Computed values

With HSE06, we obtain for B2NP (R3m) ((10-10) biaxial strain, ε = +1.5%) a volume per atom of 8.9 Å^3/atom. Calculations on Cd3Mg4O7 (I4/mmm) with HSE06 yield a calculated band gap E_g of 1.60 eV. Calculations on HgSe (Cmc21) with PET-OMat-S+D3(BJ) (machine-learned potential) yield a highest Gamma-point phonon wavenumber of the calculated cell of 174.7 cm^-1. With r2SCAN, we obtain for VB3 (R-3m) (in the WB3 lattice) a phonon-limited basal-plane resistivity at 300 K of 48.65 μΩ cm, a phonon-limited resistivity along the c axis at 300 K of 44.28 μΩ cm, a dimensionless electron–phonon coupling λ_el-ph of 0.778 and a mean free path of electrons at 300 K of 2.777 nm.